Calculated properties

free-standing Hf0.5Zr0.5O2 slab (parent phase: polar orthorhombic Pca21, orientation: (011), cation layers: 8), polar c axis, layer-by-layer Hf/Zr ordering, coverage of 4 H2O on each face with 1 H⁺ relocated from the positive to the negative face, both per 37 Å² by one-shot HSE06 on r²SCAN+rVV10 orbitals and geometries (remark: this method missed its lab check; some molecules are loosely bound and turn easily; sensitive to the arrangement of H; the k-mesh can miss a band edge) -> ionisation energy from the bulk band edge (polarisation's positive face) 7.86 eV, ionization energy from the bulk VBM at the negative polar surface 6.59 eV
free-standing ZrO2 slab (parent phase: polar orthorhombic Pca21, orientation: (101), cation layers: 8), polar axis: c, adsorbed H2O: 4 per face, cell area: 37 Å² by r²SCAN+rVV10 (remark: not checked against measurements; it may have no barrier to the lower form; some molecules are loosely bound and turn easily; sensitive to the arrangement of H; only metastable; the k-mesh can miss a band edge) -> ionization potential (IP) on the positive-polarization side 3.96 eV, IP (P⁻ surface) 6.86 eV, electron affinity (positive polarization face) 0.76 eV, depth of the conduction band minimum below the vacuum level of the negative polar face 3.66 eV, calculated energy gap (counting any surface states) 3.2 eV
unsupported 6-cation-layer HfO2 (001) slab cleaved from the tetragonal P42/nmc phase, hkl for a 3.6 × 3.6 × 5.2 Å cell, 2 O_ads (peroxo) per 25 Å² cell per side by HSE06 on r²SCAN+rVV10 geometries (remark: this method missed its lab check; it may have no barrier to the lower form; only metastable; the k-mesh can miss a band edge) -> ionisation energy I from bulk E_v at the face with higher E_vac 10.25 eV, ionization energy from the bulk VBM at the surface with the lower vacuum level 8.61 eV
a free-standing (110) film of 9 cation layers cut from rock salt (Fm-3m) AlN, bare by HSE06 on r²SCAN+rVV10 geometries (remark: not checked against measurements; the k-mesh can miss a band edge) -> ionisation energy (mean of both faces) 5.19 eV, electron affinity averaged over both surfaces 2.82 eV, calculated energy gap (counting any surface states) 2.4 eV